When orthorhombic Bi2Se3 [Pnma] is calculated with LAK, the calculated band gap is 1.50 eV. In the lab, Bi2Se3 (tetradymite, R-3m) shows a band gap of 0.27 eV (298 K). When Na2TlPO4 [I-42m] is calculated with HSE06 (remark: doubtful), the direction-averaged hole mass m_h (harmonic mean) is 0.829 mₑ. We ran PBEsol on ZrMoGaC [P3m1] and found that its enthalpy of formation is -0.52 eV per atom. When GaAl5As6 [Pmm2] (under 2 GPa) is calculated with PET-OMat-S (machine-learned potential), the V/N is 22.9 Å³ per atom. When SrB2PtO6 [R-3] (-2.4% isotropic strain within the (0001) plane) is calculated with TASK, the electron effective mass m* is 2.33 mₑ. We ran PBEsol on Sc4CoAg2Ga [R-3m] and found that its density of states within about 0.2 eV of the Fermi energy is 0.683 states/eV per atom, its Voigt–Reuss–Hill shear modulus is 36.58 GPa, its Hill-averaged Young's modulus is 97.72 GPa, its elastic stiffness c11 is 149.0 GPa, its elastic stiffness c12 is 84.11 GPa and its elastic stiffness c13 is 62.98 GPa. When zinc metasilicate [Ibam] (under uniaxial strain of +2% in the [001] direction, other dimensions fixed) is calculated with r2SCAN+D3(BJ), the minimum optical phonon frequency ω_min at the Γ point (imaginary modes negative) is 26.19 1/cm, the ε_∞ (isotropic average) is 2.587 and the orientationally averaged refractive index in the long-wavelength limit is 1.608. In experiments on unstrained ZnSiO3 (amorphous), the refractive index is 1.65 (at 589 nm). We ran HSE06 on MgAsP [C222] (+2.25% shear strain between [001] and [010]) and found that its strong optical absorption onset E_onset at 10 μm⁻¹ is 2.808 eV, its R at 589 nm is 28.33 %, its refractive index at 589 nm is 3.273, its extinction coefficient k at 589 nm is 0.087, its refractive index at 193 nm is 1.946 and its extinction coefficient k at 193 nm is 2.342. When Al2OTeCl2 [Pmmn] (under 1 GPa) is calculated with PBEsol, the density of states within about 0.4 eV of the Fermi energy is 0.135 states/eV per atom. We ran HSE06 on RbKMgSnTe4 [P4222] and found that its V/N is 34.7 Å³ per atom. When Sr2GeO2Te2 [C2/m] (under 3 GPa) is calculated with MGGAC, the direction-averaged hole mass m_h (harmonic mean) is 0.406 mₑ. We ran mBEEF on W2FeB2 [P4/mbm] (uniaxial strain ε = +1.5% along [001]) and found that its total magnetic moment per atom is 0.40 Bohr magnetons per atom. We ran HSE03 on Fe2AgMg3 [P4/mmm] and found that its total magnetic moment per atom is 0.98 Bohr magnetons per atom. We ran MACE-MPA-0 (machine-learned potential) on Mg4PdPt2 [R-3m] and found that its V/N is 17.9 Å³ per atom. We ran HSE06 on Cd5Hg2Te7 [R3m] and found that its density ρ is 6.232 g/cc, its average nearest-neighbor distance ⟨d_NN⟩ is 2.841 Å, its cell parameter a is 4.642 Å, its c-axis length is 79.53 Å and its avg. NN distance at the Hg site (4 neighbors) is 2.842 Å. We ran PET-OMAD-S (machine-learned potential) on GaAl7P2As6 [Pm] and found that its enthalpy of formation is -0.44 eV per atom. We ran HSEsol on lanthanum titanium trioxide [Imma] and found that its calculated band gap is 0.00 eV. In experiments on LaTiO3 (orthorhombic perovskite, Pnma), the band gap is 0.2 eV (Mott gap). We ran PBEsol+DMFT on ZrV2 [P6/mmm] and found that its largest persistent d-electron local moment in the paramagnet is 0.453 μB, its largest unscreened (instantaneous) d-shell local moment is 2.001 μB and its m*/m_band is 1.331. We ran AM05 on Ge2HgS2Te [P-3m1] (under 4.5 GPa) and found that its calculated band gap is 0.00 eV. When FeNi2Al4 [I4/mmm] is calculated with PBEsol, the V/N is 13.0 Å³ per atom. We ran PBEsol on MgSc2HfO6 [R-3] and found that its calculated smallest direct gap is 4.759 eV. When Ti4SiC2N3 [R3m] is calculated with LDA, the density of states within about 0.2 eV of the Fermi energy is 0.378 states/eV per atom. When In2Al3As3Sb2 [Imm2] is calculated with PBEsol, the bulk modulus B is 58 GPa. We ran HSE06 on BaTa4O6 [P4/mmm] and found that its calculated band gap is 0.00 eV. When CoPt2Ni9 [P4/mmm] (uniaxial strain ε = +0.8% along [100]) is calculated with EAM (force field), the V/N is 11.3 Å³ per atom. When Si2SO3 [C2] (C2 ordering, 54% unlike pairs) is calculated with DSH, the calculated band gap is 7.92 eV. When Pd2GeS6 [C2/m] is calculated with r2SCAN+D3(BJ), the cell parameter a is 14.76 Å, the unit-cell parameter b is 3.464 Å, the c-axis length is 6.939 Å, the density ρ is 4.580 g/cc, the average nearest-neighbor distance ⟨d_NN⟩ is 2.376 Å and the cell angle beta (conventional cell) is 102.4 deg. When In5N2As2Sb [R3m] is calculated with PBEsol, the V/N is 23.7 Å³ per atom. When Rh2Zn3Pt3 [C222] is calculated with HSE06, the density of states within about 0.2 eV of the Fermi energy is 0.541 states/eV per atom. When FeAg2 [Pnma] (fixed FePd2 cell) is calculated with r2SCAN, the calculated band gap is 0.00 eV. When C3H5N9 [P-1] (+1.5% isotropic strain within the (001) plane) is calculated with r2SCAN+D3(BJ), the calculated smallest direct gap is 3.694 eV. We ran PET-MAD-S 1.6 (machine-learned potential) on MgZnLa2Al2 [Immm] and found that its enthalpy of formation is -0.35 eV per atom.